| crystal | space group | case | method | remark | surface formation energy [J/m²] | lab value |
|---|---|---|---|---|---|---|
| TiSiO4 | Cmmm | (100) surface, 12.6 Å film | r²SCAN | doubtful: it includes the strain energy of another functional's geometry | 0.9 | - |
| stishovite (SiO2) | - | (001) surface plane, 16.2 Å film | GGA-PBE | - | 2.5 | SiO2 (phase not stated): mean surface energy = 0.287 J/m² |
| orthorhombic Ga4Pt | Ccce | (110) surface plane, 10.1 Å film | PET-OMat-S (machine-learned potential) | - | 0.6 | - |
| orthorhombic AlSc2N3 | Immm | (001) surface plane, 18.5 Å film | GGA-PBEsol | doubtful: it includes the strain energy of another functional's geometry | 2.8 | - |
| rock-salt KCl | Fm-3m | (110) surface, 13.5 Å film | PET-MAD-S 1.6+D3(BJ) (machine-learned potential) | - | 0.4 | KCl (Fm-3m): mean surface energy = 0.11 J/m² (298 K) |
| tetragonal Mo3W4 | I4/mmm | (001) surface plane, 11.0 Å film | EAM (force field) | - | 3.2 | - |
| tetragonal ScYN2 | P4/mmm | (110) surface plane, 7.0 Å film | GGA-PBEsol | - | 1.1 | - |
| trigonal CdZn2Hg3S3Se3 | P31m | (10-10) surface plane, 18.5 Å film | r2SCAN+rVV10 | doubtful: it includes the strain energy of another functional's geometry | 0.4 | - |